PoTe5Y4 in #43, (0 2 1) surface by r2SCAN+rVV10 → specific surface energy 0.61 J/m²
GaGeMn in #129, (1 1 2) surface by r2SCAN → specific surface energy 1.06 J/m²
Bi7O48PdPtSc7Sr16 in #1, (1 1 1) surface by r2SCAN (remark: may be polar) → specific surface energy 1.32 J/m²
Na7O2(PO4) in Pna21, (100) surface, another cut by PBEsol → specific surface energy 0.45 J/m²
AlO5ScTi in #62, (1 0 0) surface by r2SCAN → specific surface energy 1.14 J/m²
NaLiNb2Te4 in P-3m1, (0001) surface by r2SCAN+rVV10 → specific surface energy 0.53 J/m²
AgIn3Zr5 in #193, (11-20) surface by r2SCAN → specific surface energy 1.64 J/m²
MnWZr in #74, (1 0 0) surface by r2SCAN → specific surface energy 2.65 J/m²
Al2Ga2Re3Si4Tc in #99, (1 1 1) surface by r2SCAN (remark: may be polar) → specific surface energy 2.36 J/m²
B3Ir3Ru2 in #194, (10-11) surface by r2SCAN → specific surface energy 2.50 J/m²
ordered W0.5Mo0.5CoB in #31, (1 2 0) surface, no spin by r2SCAN → specific surface energy 3.34 J/m²
B6GaNi20Sn2 in #225, (3 1 1) surface, no spin by r2SCAN → specific surface energy 2.36 J/m²
BO5ScSr2 in #46, (0 1 0) surface by r2SCAN → specific surface energy 1.24 J/m²
HgIn6Te4 in #2, (1 0 0) surface by r2SCAN+rVV10 (remark: perhaps lowered by a distortion) → specific surface energy 0.34 J/m²
AgCu3La4O4Se4 in #111, (1 1 3) surface by r2SCAN → specific surface energy 0.72 J/m²
GdLi2N3Si in #12, (2 0 -1) surface by r2SCAN (remark: perhaps lowered by a distortion) → specific surface energy 0.85 J/m²
Os10Sc5Ta3Zr2 in #139, (1 0 0) surface by r2SCAN → specific surface energy 2.80 J/m²
GeNi4P in #62, (1 1 0) surface, no spin by r2SCAN → specific surface energy 1.41 J/m²
C5Hf8 in #166, (01-12) surface by r2SCAN → specific surface energy 2.03 J/m²
CN3Ta4 in #194, (10-10) surface by r2SCAN → specific surface energy 2.78 J/m²
Sc2Ti3Ge4 in Pnma, (120) surface by r2SCAN → specific surface energy 1.66 J/m²
Y2Zn in #62, (0 1 2) surface by r2SCAN → specific surface energy 1.26 J/m²
O6Ti2Zr in #1, (0 1 1) surface by r2SCAN → specific surface energy 1.19 J/m²
Ta3VP4 in P63/mmc, (10-18) surface by r2SCAN → specific surface energy 2.14 J/m²